## PdCu3 [I4/mmm], (100) surface, 7.4 Å film
BLYP results
density of states within about 0.2 eV of the Fermi level: 0.315 states/eV per atom

## Bi₃SbSe₃Te₃ [Cm, #8], Sn atom occupying a Bi lattice site (site 1 of 3), 1-in-12 replacement
HSE06+D3(BJ) results
remark: doubtful: the k-mesh, or the interpolation on it, may be too coarse
theoretical widest gap near the Fermi level: 0.586 eV